Formula	System	Method	Average distance between the defect Li atom and 4 neighboring N atoms [angstrom]	Total magnetic moment (spin contribution) [μB]
GaN	Li–In defect pair (Li_Ga–In_Ga), charge state -2, Cs symmetry	r²SCAN	2.016	0